Simulation summary

When Y2GaSnGe (Pmmn) is calculated with r2SCAN meta-GGA, the Ge-4p N(E_F) per eV per Ge atom is 0.23.

We ran r2SCAN meta-GGA on Ca2Pd2Cu (Fdd2, no. 43) and found that its Ca-3d N(E_F) per eV per Ca atom is 0.26, its Pd-4d N(E_F) per eV per Pd atom is 0.12 and its Cu-3d N(E_F) per eV per Cu atom is 0.12.

When La4AgAl3 (P4/mmm, no. 123) is calculated with r2SCAN meta-GGA, the La-5d N(E_F) per eV per La atom is 0.66, the La-4f N(E_F) per eV per La atom is 0.074, the Ag-4d N(E_F) per eV per Ag atom is 0.051 and the Al-3p N(E_F) per eV per Al atom is 0.33.

We ran r2SCAN+rVV10 on Bi8Se7 (P-3m1) and found that its Bi-6s N(E_F) per eV per Bi atom is 0.001, its Bi-6p N(E_F) per eV per Bi atom is 0.093 and its Se-4p N(E_F) per eV per Se atom is 0.008.

We ran r2SCAN meta-GGA on Mg8Zn3Ga2 (Cmmm, no. 65) and found that its Zn-3d N(E_F) per eV per Zn atom is 0.004, its Ga-4s N(E_F) per eV per Ga atom is 0.037 and its Ga-4p N(E_F) per eV per Ga atom is 0.83.

We ran r2SCAN meta-GGA on La2MgNi3As4 (P-4m2, no. 115) and found that its La-5d N(E_F) per eV per La atom is 0.22, its La-4f N(E_F) per eV per La atom is 0.094, its Ni-3d N(E_F) per eV per Ni atom is 0.59, its As-4s N(E_F) per eV per As atom is 0.033 and its As-4p N(E_F) per eV per As atom is 0.26.

When YMg14Fe (Amm2) is calculated with r2SCAN meta-GGA, the Y-4d N(E_F) per eV per Y atom is 1.60 and the Fe-3d N(E_F) per eV per Fe atom is 0.85.

When Sc3RuC4 (C2/m, no. 12) is calculated with r2SCAN meta-GGA, the Sc-3d N(E_F) per eV per Sc atom is 0.22, the Ru-4d N(E_F) per eV per Ru atom is 0.48 and the C-2p N(E_F) per eV per C atom is 0.17.

When LiCrUSe4 (Imma, no. 74) is calculated with r2SCAN meta-GGA, the Cr-3d N(E_F) per eV per Cr atom is 0.016, the U-6d N(E_F) per eV per U atom is 0.002, the U-5f N(E_F) per eV per U atom is 0.15 and the Se-4p N(E_F) per eV per Se atom is 0.011.

When ScVAl (Imma) is calculated with r2SCAN meta-GGA, the Sc-3d N(E_F) per eV per Sc atom is 0.90, the V-3d N(E_F) per eV per V atom is 0.78 and the Al-3p N(E_F) per eV per Al atom is 0.25.

We ran r2SCAN meta-GGA on Fe2Pd5Zn (Pbam) and found that its Fe-3d N(E_F) per eV per Fe atom is 0.85, its Pd-4d N(E_F) per eV per Pd atom is 0.15 and its Zn-3d N(E_F) per eV per Zn atom is 0.004.

We ran r2SCAN meta-GGA on NbCo8 (I4/mmm, no. 139) and found that its Nb-4d N(E_F) per eV per Nb atom is 0.77 and its Co-3d N(E_F) per eV per Co atom is 0.76.

When Ho3Rh3Ga8 (Immm) is calculated with r2SCAN meta-GGA, the Ho-5d N(E_F) per eV per Ho atom is 0.58, the Rh-4d N(E_F) per eV per Rh atom is 0.69, the Ga-4s N(E_F) per eV per Ga atom is 0.031 and the Ga-4p N(E_F) per eV per Ga atom is 0.34.

We ran r2SCAN meta-GGA on LaMgPt (Pnma) and found that its La-5d N(E_F) per eV per La atom is 1.04, its La-4f N(E_F) per eV per La atom is 0.11 and its Pt-5d N(E_F) per eV per Pt atom is 0.13.

When Sr2Bi3 (Pnna, no. 52) is calculated with r2SCAN+rVV10, the Sr-4d N(E_F) per eV per Sr atom is 0.12, the Bi-6s N(E_F) per eV per Bi atom is 0.025 and the Bi-6p N(E_F) per eV per Bi atom is 0.31.

When Y6Bi2As3Te (C2/m, no. 12) is calculated with r2SCAN+rVV10, the Y-4d N(E_F) per eV per Y atom is 0.31, the Bi-6s N(E_F) per eV per Bi atom is 0.001, the Bi-6p N(E_F) per eV per Bi atom is 0.092, the As-4s N(E_F) per eV per As atom is 0.002, the As-4p N(E_F) per eV per As atom is 0.048 and the Te-5s N(E_F) per eV per Te atom is 0.001.